orthorhombic CdAg2SiS4 (space group No. 31)
functional: r2SCAN
frequency of the lowest Γ-point optical mode (negative values denote imaginary frequencies): 31.54 cm⁻¹

cubic BiSr3Br3 (space group No. 221)
functional: PBEsol
orientationally averaged effective hole mass (harmonic average): 0.267 m₀
G_Hill: 16.72 GPa
polycrystalline Young's modulus (Hill): 41.67 GPa
elastic stiffness constant C11: 68.51 GPa
elastic stiffness constant C12: 6.74 GPa